Simulation summary

Q: What does r2SCAN on r2SCAN+rVV10 geometries give for an M-phase (P21/c) HfO2 (-111) film with 8 layers of metal ions and vacuum on both sides (each surface carrying 4 added H2O per 44 Å²) (remark: not checked against measurements)?
A: The excess energy over the bulk monoclinic (P21/c) polymorph and free H2O molecules at 0 K is -72.8 meV per cation.

Q: What does r2SCAN + SOC give for zirconium digermanide (ZrGe2) in Cmcm (r2SCAN-relaxed structure, c < a < b)?
A: The ballistic conductance per unit area across the (001) plane is 0.364 ×10¹⁵ S/m², the ballistic conductance per unit area across the (100) plane is 0.340 ×10¹⁵ S/m², the ballistic conductance per unit area across the (010) plane is 0.170 ×10¹⁵ S/m², the ballistic conductance per unit area across the (110) plane is 0.333 ×10¹⁵ S/m², the ballistic conductance per unit area across the (101) plane is 0.336 ×10¹⁵ S/m² and the ballistic conductance per unit area across the (011) plane is 0.357 ×10¹⁵ S/m².

Task: estimate the r2SCAN-D4//ωB97X-D3(BJ) result for gaseous MnH (name: manganese monohydride) (remark: not checked against measurements).
Answer: vertical detachment energy of the anion 0.72 eV

Task: estimate the r2SCAN+rVV10 result for the etch step H(g) → H (on its neighbour Ge), with the surface's Ge-Ge parted (the first reaction of H• near the Ge-Ge back bond of (*Ge)2GeCl2; once the site has reacted with 1 Cl2) on Ge(100)-(2×1) surface with every surface dimer terminated by one Cl per atom (1.28 nm² surface cell) (remark: includes the strain of a crowded layer; the saddle may be that of another motion).
Answer: Ge-H separation at the saddle point (bond formed in the reaction) 3.92 Å and ν_imag of the transition state (lower bound) 156 cm^-1

Q: What does HSE06-D3(BJ)//r2SCAN+rVV10 give for the reaction N-MoF5* + NH3 + NH3 → N-MoF4(NH2)* + NH3·HF (co-reactant's ligand exchange; following N-H* + MoF6 → N-MoF5* + HF; the grafted Mo is bonded to one N of the surface; one surface proton has also moved) on β-Si3N4(0001) with 6.0 NH2 and 6.0 NH per nm² (1.50 nm² cell) (remark: not checked against measurements)?
A: The coadsorption energy Eco-ads of both molecules before they react, negative if bound is -0.93 eV and the reaction energy to the adsorbed product state, referenced to the separated reactants, before desorption is -0.44 eV.

Q: What does LAK on r2SCAN geometries give for a Zn atom (bonded to 4 O and 1 H; to 4 O without the defect; 1.82 Å from the defect) at interstitial H (charge -1; as H on metal; nearest metals Ga at 1.6 Å, Zn at 1.8 Å, Zn at 2.9 Å, Ga at 3.1 Å and Zn at 3.5 Å) in amorphous InGaZnO4 (remark: such values missed their lab check; a learned potential made the glass; usually not the lowest form at this charge; includes a lasting rearrangement of the glass; the sign means little, as η is near 1)?
A: The nuclear quadrupole coupling constant C_Q of ⁶⁷Zn is -12.7 MHz.

Q: What does HISS give for the point defect W_i in gallium nitride (GaN) (N↑ − N↓ equivalent to 1 μB at q = +3 and 2 μB at q = +2, higher-lying local minimum at q = +2) (remark: such values missed their lab check)?
A: The vertical emission energy for radiative capture of an electron by the defect in charge state +3 is 0.98 eV, the vertical electron photoionization energy of the defect in charge state +2 is 2.53 eV, the Eem for hole capture at q = +2 (vertical, if radiative) is 1.52 eV and the vertical photoionization energy for hole emission from charge state +3 is 3.08 eV.

Task: estimate the r2SCAN+rVV10 result for the reaction [C8H10O2Si]H* + RuO4 → [C8H10O2Si]ORuO2(OH)* at a full inhibitor layer of trimethoxy(phenyl)silane (bound by SiPh(OMe)3 + H* → SiC8H11O2* + CH4O; 2.1 per nm²), less one molecule per cell, on amorphous SiO2 with 4.1 OH/nm² (1.45 nm² supercell) (remark: not checked against measurements; a lower path may exist; one patch of a glass that a learned potential made; the reference layer relaxed to a lower form; the slab has a lower form).
Answer: ΔE‡ relative to the separated reactants 0.51 eV and activation energy Ea referenced to the adsorbed state 1.11 eV

Task: estimate the r2SCAN+rVV10 result for AlCl3 adsorbed on AlN(10-10), with one OH on each top Al and one H on each top N (coverage 1.08 per nm², intact) (remark: not checked against measurements; counts from the monomer, though the vapour can be largely dimers; the surface is metastable, as it has a lower form; a bond of the surface opens).
Answer: E_slab+ads − E_slab − E_ads,free -2.29 eV

Q: What does scalar-relativistic CCSD(T) give for an isolated O⁰–Zn⁰ atom pair (lowest state found, referenced to the free atoms) (remark: not checked against measurements)?
A: The interaction potential at an internuclear distance of 0.4 Å is 926.6 eV, the interaction potential at an internuclear distance of 0.45 Å is 645.9 eV, the interaction potential at an internuclear distance of 0.5 Å is 460.2 eV, the interaction potential at an internuclear distance of 0.6 Å is 248.6 eV, the interaction potential at an internuclear distance of 0.7 Å is 143.3 eV and the interaction potential at an internuclear distance of 0.8 Å is 85.55 eV.

Task: estimate the HSE06 result for the V_Ge–V_Si center in zinc-blende Si0.5Ge0.5 (ordered alloy, lowest-energy configuration for each charge state) (remark: the spin is unsure; not checked against measurements).
Answer: V_rel (q = -1, EF = VBM) -34.8 Å^3, charge-state -1 relaxation volume, Fermi level pinned to the conduction band edge -32.0 Å^3, minimum dE_f/dε over defect orientations for biaxial tensile strain in the (001) plane, q = -1, EF at the VBM 118 meV/%, maximum dE_f/dε over defect orientations for biaxial tensile strain in the (001) plane, q = -1, EF at the VBM 354 meV/%, lowest slope of formation energy vs. tensile strain among defect orientations, uniaxial stress along [110], charge -1, Fermi level at the valence band maximum 26 meV/% and maximum strain derivative of the defect formation energy over orientations, uniaxial tension along [110], charge state -1, Fermi level at the VBM 315 meV/%

Q: What does ωB97M-V/SMD//B3LYP-D4 give for the first transition state in the aqueous cleavage of the Ge-H bond of Ge(SiH3)(OH)2-H (a cluster model of SiGe) by HF2⁻ (3 further explicit waters, etchant at 1 mol/L, associative path; at this point: Ge-F forms and H transfer)?
A: The WBI(Ge–H_leaving) is 0.90, the IAO partial charge of the central Ge is 1.01 e, the IAO partial charge of the leaving hydrogen atom is -0.12 e and the bond order (Wiberg) of the nascent Ge–F bond is 0.06.

Q: What does RPBE//r2SCAN+rVV10 give for the etch step F2(g) → F (on a further Si) + F (on the site's own Si and its neighbour Si), with the surface's Si-Si parted (the first reaction of F2 near the Si-O back bond of (*O)(*Si)(*SiF)SiF; O inserted in one of its back bonds) on Si(100)-(2×1) surface with every surface dimer terminated by one F per atom (1.18 nm² surface cell) (remark: r2SCAN+rVV10 missed its lab check on barriers; another bond may react more easily)?
A: The activation energy Ea, referenced to the adsorbed state is 0.03 eV, the saddle-point energy relative to the separated reactants is 0.17 eV, the reverse activation barrier, Ea,rev is 5.92 eV and the highest overall barrier between any state and a later state on the energy profile is 0.17 eV.

Task: estimate the transition-state theory on optB88-vdW//r2SCAN+rVV10 result for butanethiol adsorbed on Cu2O(100) with 5.6 bridging OH per nm² (a model of copper's native oxide) (1.43 nm² cell) (remark: not checked against measurements).
Answer: Arrhenius Ea for molecular desorption at 250 °C 0.73 eV, log10(k_des/s⁻¹) for molecular desorption at 150 °C 8.6, log10(k_des/s⁻¹) for molecular desorption at 250 °C 10.3, log10(k_des/s⁻¹) for molecular desorption at 350 °C 11.4 and log10(k_des/s⁻¹) for molecular desorption at 450 °C 12.2

Q: What does DLPNO-CCSD(T)/CBS//B3LYP-D4 plus ωB97M-V/SMD solvation with no outer waters and a literature proton hydration energy give for the aqueous equilibrium [Sb(OH)3] + NO3⁻ + H2O + H⁺ ⇌ [Sb(NO3)(OH)2(H2O)2] (ligand, in any protonation state: nitrate) (remark: not checked against measurements, and ωB97M-V/SMD's mean absolute error on binding constants is 8.1 log units)?
A: The decadic logarithm of Keq at 25 °C is -6.6.

Task: estimate the r2SCAN+rVV10 result for wurtzite ZnS with Ca on 16.7% of the cation sites (stress-free, one quasi-random Zn40Ca8S48 cell).
Answer: mean qB(Zn) 0.97 e, mean qB(Ca) 1.51 e and mean qB(S) -1.06 e